DFT results

| Crystal | Symmetry | System | Method | Remark | Result |
|---|---|---|---|---|---|
| underdense amorphous InGaZnO₄ of density 4.75 g/cm³ | - | O atom (neighbours Ga at 1.86 Å (which has 4 O), Ga at 1.86 Å (4 O), Zn at 2.03 Å (4 O)), defect-free, melt-quenched sample 3 | DFT-r2SCAN | not checked against measurements; a learned potential made the glass | ΔEB(O 1s, initial state) with respect to the pristine-film O average 0.02 eV |
| diamond cubic Si | Fd-3m | Zn on Si's site next to interstitial F, charge 0, spin 1/2, about Cs symmetry, nucleus: Si with 4 Si at 2.35 to 2.36 Å, 6.09 Å from the atom with the most spin, mean of 2 alike | DFT-HSE06 | the isotropic part lacks core polarization | ²⁹Si A-tensor principal component of least magnitude -5.82 MHz; intermediate-magnitude principal value of the ²⁹Si hyperfine tensor -6.21 MHz; largest-magnitude principal component of A(²⁹Si) -16.1 MHz |
| amorphous In-Ga-Zn oxide (In:Ga:Zn = 4:2:3) | - | O atom (bonded to 2 In, 1 Ga and 1 Zn; 3.86 Å from the defect) at interstitial H (charge +1; as a hydroxyl; nearest metals Zn at 2.2 Å, Zn at 2.6 Å, In at 2.6 Å, In at 2.7 Å and In at 2.8 Å) | HSE06 on r²SCAN geometries | such values missed their lab check; a learned potential made the glass | nuclear quadrupole coupling constant C_Q of ¹⁷O -2.37 MHz |
| NiSi | Pnma | Cl migration by the interstitial mechanism, at rest Cl takes a site of Si and pushes that atom out, at the highest saddle for diffusion in three dimensions, Cl next to 3 Ni and 2 Si, host Si displaced off the lattice sites | DFT-r2SCAN | - | shortest Cl-Ni interatomic distance 2.10 angstrom; shortest Cl-Si interatomic distance 2.47 angstrom; off-centre distance of chlorine from the closest ideal silicon site (vacated) 1.20 angstrom; Cl hop length 1.52 angstrom |
| non-crystalline In–Ga–Zn oxide with [In]:[Ga]:[Zn] = 1:1:4 | - | Zn atom (bonded to 4 O at 1.93 to 2.06 Å), defect-free, melt-quenched sample 4 | LAK on r²SCAN geometries | such values missed their lab check; a learned potential made the glass | ⁶⁷Zn quadrupole coupling C_Q (eQV_zz/h) -19.8 MHz |
| N on O's site in amorphous In-Ga-Zn oxide (In:Ga:Zn = 3:2:1) | - | at an O site originally bonded to Ga at 1.87 Å, Zn at 2.04 Å, Zn at 2.09 Å, In at 2.10 Å, Fermi level at the conduction band minimum, against ½N2 and ½O2 | HISS | a learned potential made the glass; not checked against measurements, and a related check on crystals missed; a single hole may be bound too weakly; one site in one model | formation energy in charge state 0 5.28 eV |
| gas-phase reaction Zr(NHMe)4 → ZrH(NHMe)3 + HN=CH2 | - | - | r²SCAN-D4//ωB97M-V | not checked against measurements; the saddle lies below the separated products | single-step enthalpy barrier at 298 K 158.4 kJ/mol |
| [HfF(OH)(H₂O)₅]²⁺(aq) ⇌ [HfF(OH)₂(H₂O)₄]⁺(aq) + H⁺(aq) | - | - | PBE0-D3(BJ)/SMD//B3LYP-D4 with 12 explicit outer waters | the same calculation in ωB97M-V/SMD missed its lab check; the method's mean absolute error on like measurements is 2.2 log units | acid ionization constant (pK_a) at 25 °C 3.4 |